S1 Te2 Y1 in Cmcm, #63 was studied in r2SCAN+rVV10, where its imaginary dielectric function ε$_2$ (interband only) at 0.5 eV equals 12, its imaginary dielectric function ε$_2$ (interband only) at 0.75 eV equals 15, its imaginary dielectric function ε$_2$ (interband only) at 1 eV equals 13, its imaginary dielectric function ε$_2$ (interband only) at 1.25 eV equals 5.0, its imaginary dielectric function ε$_2$ (interband only) at 1.5 eV equals 2.8 and its imaginary dielectric function ε$_2$ (interband only) at 2 eV equals 2.3.
Within r²SCAN, Pt3 Rh3 Sn2 in Pmmm, #47 is found to have an imaginary dielectric function ε$_2$ (interband only) at 0.5 eV of 21, an imaginary dielectric function ε$_2$ (interband only) at 0.75 eV of 24, an imaginary dielectric function ε$_2$ (interband only) at 1 eV of 31, an imaginary dielectric function ε$_2$ (interband only) at 1.25 eV of 37, an imaginary dielectric function ε$_2$ (interband only) at 1.5 eV of 45 and an imaginary dielectric function ε$_2$ (interband only) at 2 eV of 39.
Co1 Fe1 Mn1 Ta1 in F-43m, #216 was studied in r²SCAN, where its imaginary dielectric function ε$_2$ (interband only) at 0.5 eV equals 36, its imaginary dielectric function ε$_2$ (interband only) at 0.75 eV equals 30, its imaginary dielectric function ε$_2$ (interband only) at 1 eV equals 18, its imaginary dielectric function ε$_2$ (interband only) at 1.25 eV equals 29, its imaginary dielectric function ε$_2$ (interband only) at 1.5 eV equals 31 and its imaginary dielectric function ε$_2$ (interband only) at 2 eV equals 26.
Within r²SCAN, Mg6Sb2N in Fm-3m is found to have an imaginary dielectric function ε$_2$ (interband only) at 3 eV of 23 and an imaginary dielectric function ε$_2$ (interband only) at 5 eV of 6.7.
ScPd8Sn2 in Immm was studied in r²SCAN, where its imaginary dielectric function ε$_2$ (interband only) at 0.5 eV equals 48, its imaginary dielectric function ε$_2$ (interband only) at 0.75 eV equals 30, its imaginary dielectric function ε$_2$ (interband only) at 1 eV equals 25, its imaginary dielectric function ε$_2$ (interband only) at 1.25 eV equals 30, its imaginary dielectric function ε$_2$ (interband only) at 1.5 eV equals 29 and its imaginary dielectric function ε$_2$ (interband only) at 2 eV equals 19.
Within r²SCAN, P5 Pd5 Sr4 in Cmcm, #63 is found to have an imaginary dielectric function ε$_2$ (interband only) at 3 eV of 6.7 and an imaginary dielectric function ε$_2$ (interband only) at 5 eV of 5.6.
In3Sn3Se8 in R-3m was studied in r2SCAN+rVV10, where its imaginary dielectric function ε$_2$ (interband only) at 0.5 eV equals 3.1, its imaginary dielectric function ε$_2$ (interband only) at 0.75 eV equals 0.69, its imaginary dielectric function ε$_2$ (interband only) at 1 eV equals 2.5, its imaginary dielectric function ε$_2$ (interband only) at 1.25 eV equals 3.7, its imaginary dielectric function ε$_2$ (interband only) at 1.5 eV equals 4.9 and its imaginary dielectric function ε$_2$ (interband only) at 2 eV equals 5.3.
Within r²SCAN, TcPt3 in I4/mmm is found to have an imaginary dielectric function ε$_2$ (interband only) at 3 eV of 22 and an imaginary dielectric function ε$_2$ (interband only) at 5 eV of 5.6.
Rh4 Ru1 V1 in Cmmm, #65 was studied in r²SCAN, where its imaginary dielectric function ε$_2$ (interband only) at 0.5 eV equals 154, its imaginary dielectric function ε$_2$ (interband only) at 0.75 eV equals 105, its imaginary dielectric function ε$_2$ (interband only) at 1 eV equals 92, its imaginary dielectric function ε$_2$ (interband only) at 1.25 eV equals 90, its imaginary dielectric function ε$_2$ (interband only) at 1.5 eV equals 72 and its imaginary dielectric function ε$_2$ (interband only) at 2 eV equals 43.
Within r²SCAN, Cu1 Ni3 in P-6m2, #187 is found to have an imaginary dielectric function ε$_2$ (interband only) at 3 eV of 10 and an imaginary dielectric function ε$_2$ (interband only) at 5 eV of 4.2.
Within r²SCAN, La1 Sr2 Zn1 in P4mm, #99 is found to have an imaginary dielectric function ε$_2$ (interband only) at 3 eV of 4.3 and an imaginary dielectric function ε$_2$ (interband only) at 5 eV of 3.5.
Within r²SCAN, Ni5 Ru1 in Cmmm, #65 is found to have an imaginary dielectric function ε$_2$ (interband only) at 0.5 eV of 76, an imaginary dielectric function ε$_2$ (interband only) at 0.75 eV of 63, an imaginary dielectric function ε$_2$ (interband only) at 1 eV of 65, an imaginary dielectric function ε$_2$ (interband only) at 1.25 eV of 53, an imaginary dielectric function ε$_2$ (interband only) at 1.5 eV of 44 and an imaginary dielectric function ε$_2$ (interband only) at 2 eV of 28.
Within r²SCAN, Al3 Pt4 Sc1 in R-3m, #166 is found to have an imaginary dielectric function ε$_2$ (interband only) at 3 eV of 8.2 and an imaginary dielectric function ε$_2$ (interband only) at 5 eV of 6.5.
Within r²SCAN, Pt3 Sc1 Zn2 in P4/mmm, #123 is found to have an imaginary dielectric function ε$_2$ (interband only) at 3 eV of 10 and an imaginary dielectric function ε$_2$ (interband only) at 5 eV of 9.4.
Within r²SCAN, Sc4 Y1 in I4/mmm, #139 is found to have an imaginary dielectric function ε$_2$ (interband only) at 3 eV of 9.5 and an imaginary dielectric function ε$_2$ (interband only) at 5 eV of 3.4.
Within r²SCAN, Au1 Y6 Zn5 in Cmmm, #65 is found to have an imaginary dielectric function ε$_2$ (interband only) at 0.5 eV of 49, an imaginary dielectric function ε$_2$ (interband only) at 0.75 eV of 22, an imaginary dielectric function ε$_2$ (interband only) at 1 eV of 16, an imaginary dielectric function ε$_2$ (interband only) at 1.25 eV of 18, an imaginary dielectric function ε$_2$ (interband only) at 1.5 eV of 19 and an imaginary dielectric function ε$_2$ (interband only) at 2 eV of 16.